| compound | space group | functional | stiffness matrix element C44 [GPa] | Poisson's ratio (Voigt–Reuss–Hill average) | longitudinal wave velocity of the polycrystalline aggregate [km s⁻¹] | transverse wave speed c<sub>T</sub> in a polycrystalline solid [km s⁻¹] | Debye characteristic temperature from elastic data [K] |
|---|---|---|---|---|---|---|---|
| CdHgZn2S4 | P-42m | PET-OMAD-S (machine-learned potential) | 34.23 | 0.341 | 4.285 | 2.107 | 251.7 |
| Rb<sub>2</sub>TeF<sub>4</sub>Br<sub>2</sub> | I4/mmm | SevenNet-l3i5 (machine-learned potential) | 2.74 | 0.369 | 2.293 | 1.045 | 114.2 |